Computed values

At the rev-vdW-DF2 level, an ordered monolayer of the amine C6H7N (R-NH2 → RNH2*, R = phenyl) on clean Pt(111) (coverage 3.75 molecules nm⁻², 1 per surface cell) (remark: not checked against measurements) shows a reaction energy per molecule (from the uncoated surface and the gas, negative if favourable) of -1.20 eV, a reaction energy per area (from the uncoated surface and the gas, negative if favourable) of -4.5 eV/nm² and a work function of the uncoated surface of 5.98 eV.